optB86b-vdW gives two MoSSe layers stacked halfway between AbA BcB and AbA CaC, the top one S-Mo-Se and the bottom one Se-Mo-S from below (under +2% biaxial strain, stacking listed bottom to top, anions in uppercase) (remark: not checked against measurements; sensitive to the choice of valence shells) a total energy referenced to the AbA BcB-stacked structure of 18.04 meV per unit cell and a vertical distance between the nearest atomic planes of adjacent layers of 3.081 Å.

ωB97X-D3(BJ) predicts that the product complex of the gas-phase ligand exchange Al(CH3CH(CH3)O)(CH3)2 + In(CH3)3 → Al(CH3)3 + In(CH3CH(CH3)O)(CH3)2 (S = 0) has a relative entropy at 298 K and 1 bar (vs. separated reactants) of -217.1 J/(mol K) and a Hirshfeld fragment charge (first reactant) of -0.12 e.

DD-r2SCAN gives a C–vacancy defect pair (CAs–VB) in zinc-blende boron arsenide (lowest-energy configuration for each charge state) (remark: not checked against measurements) a relaxation volume of the defect with charge 0 of -12.3 Å^3, a biaxial strain coefficient of the formation energy, (001) plane, tensile strain positive, charge state q = 0 of 172 meV/%, a dE_f/dε for uniaxial stress ∥ [110] (ε > 0 in tension, q = 0, min. over orientations) of 43 meV/% and a highest slope of formation energy vs. tensile strain among defect orientations, uniaxial stress along [110], charge 0 of 125 meV/%.

ωB97M-V//ωB97X-D3(BJ) predicts that gaseous V(NtBu)Cl2 (name: (tert-butylimido)dichlorovanadium) (remark: not checked against measurements) has an EA_adiab of 2.41 eV.

RPBE//r2SCAN+rVV10 gives the etch step (*O)SiF3 + HCl(g) + NH3(g) → *OH + NH3(g) + SiClF3(g) (HCl breaking the last Si-O back bond, with NH3 as the proton's relay; once the site has reacted with 2 HF) on hydroxylated α-cristobalite SiO2(101) (4.9 OH/nm², single silanols) (supercell cross-section 1.63 nm²) (remark: not checked against measurements) a reaction energy from separated reactants to separated products of 0.17 eV, a reaction energy ΔE at the most favourable site found (isolated reactants to isolated products) of -0.05 eV and an energy of the adsorbed products relative to the separated reactants of 0.02 eV.

r2SCAN ΔSCF on r2SCAN+rVV10 geometries predicts that a surface Ta atom (bonded to 3 N, and to Cl and Mo of the adsorbate; level with the adsorbate-free surface's top heavy atom) beside reacted MoCl5 (split into Cl2Mo (on Ta) and 3 × Cl (on Ta)) on bare θ-TaN(0001), ending in Ta (at a coverage of 1.12/nm²) (remark: its lab check passed, but had no case like this; the surface is metastable, as it has a lower form; other products may be lower) has an EB(Ta 4f7/2) − EB(substrate Ta 4f7/2) of -0.96 eV, a Ta 4f7/2 initial-state shift vs. the substrate line of -0.69 eV and a screening component of the substrate-referenced tantalum 4f7/2 binding-energy shift of -0.27 eV.

r²SCAN gives Sn interstitial migration in TiC (titanium carbide) [#225] a QTAIM charge of Sn in the ground-state configuration of -0.01 e, a magnetic moment of Sn in the lowest-energy state of 0 μB, a relaxation volume Ω_rel of the lowest-energy state of 26.2 Å^3, a shortest Sn-C distance in the lowest-energy state of 2.15 Å and a shortest Sn-Ti distance in the lowest-energy state of 2.42 Å.

rev-vdW-DF2 gives NiCl2 adsorbed on Si-terminated NiSi2(111) precovered with 8.7 Cl per nm² (1.15 nm² cell) (remark: this method missed its lab check on clean surfaces; the surface itself rearranges; it may split as it lands) a ΔE_ads relative to the clean surface (positive = weaker adsorption) of 2.27 eV.

HSE06 on r2SCAN geometries gives a Ga atom (bonded to 4 O; 2.66 Å from the defect) at interstitial H (charge -1; as H on metal; nearest metals In at 1.8 Å, In at 2.1 Å, Ga at 2.7 Å, In at 3.2 Å and Ga at 3.4 Å) in amorphous In-Ga oxide (In:Ga = 1:1) (remark: such values missed their lab check; a learned potential made the glass; usually not the lowest form at this charge; includes a lasting rearrangement of the glass) a C_Q(⁷¹Ga) of -10.4 MHz.

HSE predicts that a Zr–vacancy defect pair (ZrLa–VO) in hexagonal lanthanum oxide [#164] (charge +2, spin 1/2, on the O site with 4 La at a mean 2.39 Å, about C3v symmetry, nucleus: La with 6 O at 2.36 to 2.65 Å, with the most spin, mean of 3 alike) has a site spin magnetisation (Voronoi-cell integration) of 0.199 electrons, a s contribution to the site's PAW-sphere spin magnetisation of 0.005 electrons, a l = 1 component of the spin population in the atom's PAW sphere of 0.012 electrons, an integrated d spin density inside the atomic PAW sphere of 0.049 electrons and a f component of the site's PAW-sphere spin magnetisation of 0.009 electrons.

r²SCAN gives Zr on C's site in Si2CN4 [Aea2] (remark: the spin is unsure) an unpaired electron count at charge +2 of 0.0, an unpaired electron count at charge +1 of 1 and an unpaired electron count at charge 0 of 0.0.

LAK on r2SCAN geometries predicts that an O atom (bonded to 2 Ga and 2 Zn at 1.91 to 2.24 Å) in amorphous Ga-Zn oxide (Ga:Zn = 1:2) (defect-free, quenched sample 7) (remark: such values missed their lab check; a learned potential made the glass; the sign means little, as η is near 1) has a NQCC C_Q for ¹⁷O of -3.59 MHz.